Calculated properties

With r2SCAN meta-GGA, we obtain for Ti4In2C (I41/amd) a DOS at the Fermi level of 0.41 per eV per atom.
Calculations on La2Rh3Ge5 (#72) with r2SCAN meta-GGA yield a DOS at the Fermi level of 0.46 per eV per atom.
Calculations on Sc4GeTe2S (#10) with r2SCAN meta-GGA yield a DOS at the Fermi level of 0.41 per eV per atom.
Calculations on CsRbAgCl4 (#63) with r2SCAN+rVV10 yield a DOS at the Fermi level of 0.38 per eV per atom.
Calculations on LaAu7Zn5 (Imm2) with r2SCAN meta-GGA yield a DOS at the Fermi level of 0.34 per eV per atom.
With r2SCAN meta-GGA, we obtain for Zr2Cu3Zn4 (Fmmm) a DOS at the Fermi level of 0.57 per eV per atom.
With r2SCAN meta-GGA, we obtain for HfRhAl (P-62m) a DOS at the Fermi level of 0.52 per eV per atom.
With r2SCAN meta-GGA, we obtain for CaAgZn2 (#63) a DOS at the Fermi level of 0.51 per eV per atom.
Calculations on In4Ga3Sn2 (#15) with r2SCAN meta-GGA yield a DOS at the Fermi level of 0.39 per eV per atom.
With r2SCAN meta-GGA, we obtain for ScCo2Zn10 (#63) a DOS at the Fermi level of 0.52 per eV per atom.
With r2SCAN meta-GGA, we obtain for CoNiIrGa (F-43m) a DOS at the Fermi level of 0.49 per eV per atom.
With r2SCAN meta-GGA, we obtain for Sc (P63/mmc) a DOS at the Fermi level of 1.06 per eV per atom.
With r2SCAN meta-GGA, we obtain for La2CuAu3 (#69) a DOS at the Fermi level of 0.66 per eV per atom.
With r2SCAN meta-GGA, we obtain for BaLa2MgCo (#123) a DOS at the Fermi level of 0.78 per eV per atom.
With r2SCAN meta-GGA, we obtain for La2RuAu (#38) a DOS at the Fermi level of 0.49 per eV per atom.
With r2SCAN+rVV10, we obtain for Cs2U2ZrSe6 (#12) a DOS at the Fermi level of 0.10 per eV per atom.
With r2SCAN meta-GGA, we obtain for Pd8In2P (#71) a DOS at the Fermi level of 0.37 per eV per atom.
Calculations on Ca2Ir4Ge3Si (#115) with r2SCAN meta-GGA yield a DOS at the Fermi level of 0.40 per eV per atom.
Calculations on FeNiSb4 (#10) with r2SCAN meta-GGA yield a DOS at the Fermi level of 0.24 per eV per atom.
Calculations on anti-ReO3-type Na3N with r2SCAN+rVV10 yield a DOS at the Fermi level of 0.11 per eV per atom.
Calculations on Sc4Ni2RhZn (#166) with r2SCAN meta-GGA yield a DOS at the Fermi level of 0.59 per eV per atom.
Calculations on LaAuAl3 (I4mm) with r2SCAN meta-GGA yield a DOS at the Fermi level of 0.24 per eV per atom.
Calculations on BaPt6B3 (#1) with r2SCAN meta-GGA yield a DOS at the Fermi level of 0.26 per eV per atom.
With r2SCAN meta-GGA, we obtain for Mg3Rh2In2 (#166) a DOS at the Fermi level of 0.43 per eV per atom.
With r2SCAN+rVV10, we obtain for Ba2Ca2BiSbN (#107) a DOS at the Fermi level of 0.49 per eV per atom.
Calculations on YRu2SiC (#63) with r2SCAN meta-GGA yield a DOS at the Fermi level of 0.45 per eV per atom.
Calculations on Na3InBi2 (#14) with r2SCAN+rVV10 yield a DOS at the Fermi level of 0.003 per eV per atom.
Calculations on Ti2RuAl3 (#194) with r2SCAN meta-GGA yield a DOS at the Fermi level of 0.62 per eV per atom.
With r2SCAN meta-GGA, we obtain for Ba8PtAu4 (#166) a DOS at the Fermi level of 0.58 per eV per atom.
Calculations on PdPt2Au9 (#123) with r2SCAN meta-GGA yield a DOS at the Fermi level of 0.35 per eV per atom.
Calculations on CaScIrO6 (P-31c) with r2SCAN meta-GGA yield a DOS at the Fermi level of 0.45 per eV per atom.
With r2SCAN meta-GGA, we obtain for Pd5Pt5Au2 (P-1) a DOS at the Fermi level of 1.36 per eV per atom.